Ga vacancy near the interface of a HfO2 layer on a GaAs(110) substrate, 7.1 Å toward the GaAs interior from interface 2, at the lower (110) face of GaAs against HfO2, 4 As neighbour shell
functional: HSE06
remark: one site in one model; this method missed its lab check
Fermi level position above the GaAs VBM where the stable charge state changes between -2 and -3: 0.67 eV
thermodynamic transition level (-2/-3), energy below the conduction band edge of GaAs: 0.58 eV
E_t − E_v (-2/-3), a-HfO2: 3.86 eV
separation between the amorphous HfO2 conduction-band edge and the -2/-3 trap level, E_C − E_t: 1.69 eV